When the vacancy-In pair (V$_{\mathrm{Zn}}$–In$_{\mathrm{Zn}}$) in OZn (total magnetization (μB): 1 for q = 0, 0 for q = -1) is calculated with DD-r²SCAN, the configuration-coordinate difference ΔQ between the q = 0 and q = -1 equilibrium geometries is 2.55 amu^½ Å and the max. atomic displacement, 0/-1 is 0.17 Å.

We ran HISS on a B atom occupying a C lattice site in zinc-blende CSi (total magnetization (μB): 1 for q = 0, 0 for q = -1) and found that its configuration-coordinate difference ΔQ between the q = 0 and q = -1 equilibrium geometries is 0.83 amu^½ Å and its max. atomic displacement, 0/-1 is 0.08 Å.

We ran HISS on substitutional Nb in cubic diamond (C) (total magnetization (μB): 1 for q = 0, 2 for q = -1) and found that its configuration-coordinate difference ΔQ between the q = 0 and q = -1 equilibrium geometries is 0.27 amu^½ Å and its max. atomic displacement, 0/-1 is 0.02 Å.

When the H-C pair (H$_{\mathrm{i}}$–C$_{\mathrm{O}}$) in bixbyite In$_{2}$O$_{3}$ (spin state with total moment 0 μB for defect charge +3 and 1 μB for defect charge +2, metastable form of the defect at charge +3) is calculated with r2SCAN meta-GGA (remark: it has rearranged away from the named sites; one charge is never the lowest (negative U)), the configuration-coordinate difference ΔQ between the q = +3 and q = +2 equilibrium geometries is 3.68 amu^½ Å and the max. atomic displacement, +3/+2 is 0.32 Å.

We ran r2SCAN meta-GGA on a Co atom occupying an Al lattice site in α-Al$_{2}$O$_{3}$ (total magnetization (μB): 3 for q = -1, 2 for q = -2) and found that its configuration-coordinate difference ΔQ between the q = -1 and q = -2 equilibrium geometries is 1.08 amu^½ Å and its max. atomic displacement, -1/-2 is 0.07 Å.

We ran r2SCAN meta-GGA on an oxygen divacancy (V$_{\mathrm{O}}$–V$_{\mathrm{O}}$) in monoclinic HfO$_{2}$ in P2$_{1}$/c (4-fold Hf-coordinated O site (mean distance 2.20 Å) and 4-fold Hf-coordinated O site (mean distance 2.20 Å), total magnetic moment 0 μB for q = -2 and 1 μB for q = -3) (remark: the spin is unsure; one charge would lose its carrier to a band) and found that its configuration-coordinate difference ΔQ between the q = -2 and q = -3 equilibrium geometries is 1.34 amu^½ Å and its max. atomic displacement, -2/-3 is 0.04 Å.

When Zr on Si's site next to interstitial O in alpha-quartz SiO2 in P3221 (net spin 2 μB at charge +2 and 1 μB at charge +1) is calculated with DD-r²SCAN (remark: it has rearranged away from the named sites), the configuration-coordinate difference ΔQ between the q = +2 and q = +1 equilibrium geometries is 8.28 amu^½ Å and the max. atomic displacement, +2/+1 is 1.19 Å.

We ran DD-r²SCAN on the vacancy-Mg pair (V$_{\mathrm{O}}$–Mg$_{\mathrm{Hf}}$) in ordered Hf$_{0.5}$Zr$_{0.5}$O$_{2}$ in Pc (O site, CN = 2 Hf + 1 Zr, ⟨d⟩ = 2.11 Å, M = 1 μB (q = -1) and 0 μB (q = -2), metastable geometry for q = -2) and found that its configuration-coordinate difference ΔQ between the q = -1 and q = -2 equilibrium geometries is 2.49 amu^½ Å and its max. atomic displacement, -1/-2 is 0.15 Å.

When the F-Se pair (F$_{\mathrm{i}}$–Se$_{\mathrm{Si}}$) in Si (total magnetization (μB): 0 for q = +1, 1 for q = 0) is calculated with HSE06 hybrid DFT (remark: it has rearranged away from the named sites; depends on the cell's size), the configuration-coordinate difference ΔQ between the q = +1 and q = 0 equilibrium geometries is 0.59 amu^½ Å and the max. atomic displacement, +1/0 is 0.09 Å.

We ran DD-r²SCAN on the H-Zn pair (H$_{\mathrm{i}}$–Zn$_{\mathrm{Ga}}$) in monoclinic Ga$_{2}$O$_{3}$ (Ga site with 4 O ligands, mean bond length 1.84 Å, net spin moment 1 μB when the charge is +1 and 0 μB when it is 0) and found that its configuration-coordinate difference ΔQ between the q = +1 and q = 0 equilibrium geometries is 2.70 amu^½ Å and its max. atomic displacement, +1/0 is 0.19 Å.

We ran HISS on the vacancy-Ti pair (V$_{\mathrm{N}}$–Ti$_{\mathrm{Si}}$) in beta-N$_{4}$Si$_{3}$ in P6$_{3}$/m (N site with 3 Si ligands, mean bond length 1.73 Å, net spin moment 1 μB when the charge is 0 and 0 μB when it is -1) and found that its configuration-coordinate difference ΔQ between the q = 0 and q = -1 equilibrium geometries is 2.02 amu^½ Å and its max. atomic displacement, 0/-1 is 0.19 Å.

When a N atom occupying an O lattice site in rutile O$_{2}$Sn in P4$_{2}$/mnm (total magnetization (μB): 0 for q = +5, 1 for q = +4) is calculated with HISS (remark: it has rearranged away from the named sites; the same atoms are lower as another defect; an unsure charge correction), the configuration-coordinate difference ΔQ between the q = +5 and q = +4 equilibrium geometries is 3.82 amu^½ Å and the max. atomic displacement, +5/+4 is 0.22 Å.

We ran DD-r²SCAN on the Sc-Li pair (Sc$_{\mathrm{Ga}}$–Li$_{\mathrm{Ga}}$) in GaN (total magnetization (μB): 3 for q = +1, 2 for q = 0) (remark: the same atoms are lower as another defect; the spin is unsure) and found that its configuration-coordinate difference ΔQ between the q = +1 and q = 0 equilibrium geometries is 1.89 amu^½ Å and its max. atomic displacement, +1/0 is 0.16 Å.

When Sn on Y's site in cubic Y2O3 in Ia-3 (on the Y site with 6 O neighbours at a mean 2.28 Å, net spin 0 μB at charge -1 and 1 μB at charge -2) is calculated with HISS (remark: one charge is never the lowest (negative U)), the configuration-coordinate difference ΔQ between the q = -1 and q = -2 equilibrium geometries is 5.62 amu^½ Å and the max. atomic displacement, -1/-2 is 0.40 Å.

When a Zn atom occupying a Hf lattice site in HfO$_{4}$Si in I4$_{1}$/amd (total magnetization (μB): 2 for q = +2, 1 for q = +1) is calculated with DD-r²SCAN (remark: the same atoms are lower as another defect), the configuration-coordinate difference ΔQ between the q = +2 and q = +1 equilibrium geometries is 3.25 amu^½ Å and the max. atomic displacement, +2/+1 is 0.26 Å.

When Ga on Si's site near the interface of SiO2 on the polar faces of Al0.25Ga0.75N (5.8 Å into the amorphous SiO2 from interface 2, the N face, (000-1), of Al0.25Ga0.75N against SiO2, at a site bonded to 4 O) is calculated with HSE06 hybrid DFT (remark: one site in one model; includes a wider rearrangement of the stack; involves a charge at which the stack's own anions bond to each other; this method missed its lab check; includes rebonding), the configuration-coordinate difference ΔQ between the +1 and -1 charge states is 18.4 amu^½ Å.

When a Co atom occupying a La lattice site in hexagonal La$_{2}$O$_{3}$ (total magnetization (μB): 6 for q = +2, 5 for q = +1) is calculated with HSE06 hybrid DFT (remark: the same atoms are lower as another defect; the spin is unsure), the configuration-coordinate difference ΔQ between the q = +2 and q = +1 equilibrium geometries is 3.69 amu^½ Å and the max. atomic displacement, +2/+1 is 0.27 Å.

When a Li atom occupying an Al lattice site in AlN (total magnetization (μB): 1 for q = -1, 0 for q = -2) is calculated with HISS, the configuration-coordinate difference ΔQ between the q = -1 and q = -2 equilibrium geometries is 1.24 amu^½ Å and the max. atomic displacement, -1/-2 is 0.27 Å.

We ran HSE06 hybrid DFT on interstitial H near the SiO$_{2}$/(001) Si interface compressed biaxially by 1.5% (z = 1.4 Å into a-SiO$_{2}$ (z = 0 at interface 1), nearest bonded atoms 1 Si at q = +1 and 1 O at q = -1) (remark: one site in one model; one charge is only metastable; its rebonding leaves an atom further out short of a bond; the H stays a proton, with its electrons on the stack's own atoms; this method missed its lab check; includes rebonding) and found that its configuration-coordinate difference ΔQ between the +1 and -1 charge states is 13.0 amu^½ Å.

When a divacancy (V2) (V$_{\mathrm{Ge}}$–V$_{\mathrm{Ge}}$) in Ge (total magnetization (μB): 1 for q = -1, 2 for q = -2) is calculated with DD-r²SCAN (remark: the spin is unsure; a lower electronic state was found; less sure for a partly filled level; depends on the cell's size), the configuration-coordinate difference ΔQ between the q = -1 and q = -2 equilibrium geometries is 1.15 amu^½ Å and the max. atomic displacement, -1/-2 is 0.04 Å.

When the H interstitial in c-BN (total magnetization (μB): 0 for q = +1, 1 for q = 0) is calculated with HISS, the configuration-coordinate difference ΔQ between the q = +1 and q = 0 equilibrium geometries is 0.90 amu^½ Å and the max. atomic displacement, +1/0 is 0.47 Å.

When a Co atom occupying a Ti lattice site in rutile O$_{2}$Ti in P4$_{2}$/mnm (total magnetization (μB): 2 for q = +1, 1 for q = 0) is calculated with r2SCAN meta-GGA (remark: one charge is never the lowest (negative U); the same atoms are lower as another defect; one charge would lose its carrier to a band; depends on the cell's size), the configuration-coordinate difference ΔQ between the q = +1 and q = 0 equilibrium geometries is 2.59 amu^½ Å and the max. atomic displacement, +1/0 is 0.17 Å.

We ran HSE06 hybrid DFT on an As vacancy close to the interface between Al$_{2}$O$_{3}$ and the As-terminated In$_{0.5}$Ga$_{0.5}$As(001) surface (3.8 Å into the In$_{0.5}$Ga$_{0.5}$As from interface 1, the upper As-terminated (001) face of In$_{0.5}$Ga$_{0.5}$As against Al$_{2}$O$_{3}$, site bonded to 2 Ga + 2 In) (remark: one site in one model; includes a wider rearrangement of the stack; not converged with the cell's size; this method missed its lab check; includes rebonding) and found that its configuration-coordinate difference ΔQ between the +1 and -1 charge states is 20.0 amu^½ Å.

When the vacancy-Be pair (V$_{\mathrm{Ga}}$–Be$_{\mathrm{Ga}}$) in AsGa (spin state with total moment 0 μB for defect charge 0 and 1 μB for defect charge -1, metastable form of the defect at charge -1) is calculated with r2SCAN meta-GGA (remark: the same atoms are lower as another defect; the spin is unsure; may be a broken-symmetry spin state), the configuration-coordinate difference ΔQ between the q = 0 and q = -1 equilibrium geometries is 3.53 amu^½ Å and the max. atomic displacement, 0/-1 is 0.23 Å.

We ran HSE06 hybrid DFT on O_i near the SiO$_{2}$/4H-SiC(11$\bar{2}$0) interface (3.5 Å inward from interface 1 in amorphous SiO$_{2}$, bonded to 1 O + 1 Si at q = +1 and to 2 Si at q = -2) (remark: one site in one model; not converged with the cell's size; its depth differs with its charge; this method missed its lab check; includes rebonding) and found that its configuration-coordinate difference ΔQ between the 0 and -2 charge states is 17.7 amu^½ Å.

We ran DD-r²SCAN on Tc on Zr's site in monoclinic ZrO2 in P21/c (net spin 1 μB at charge +2 and 2 μB at charge +1) and found that its configuration-coordinate difference ΔQ between the q = +2 and q = +1 equilibrium geometries is 2.11 amu^½ Å and its max. atomic displacement, +2/+1 is 0.13 Å.

When an O interstitial in MgO (total magnetization (μB): 0 for q = 0, 1 for q = -1) is calculated with HISS (remark: one charge is never the lowest (negative U)), the configuration-coordinate difference ΔQ between the q = 0 and q = -1 equilibrium geometries is 1.93 amu^½ Å and the max. atomic displacement, 0/-1 is 0.24 Å.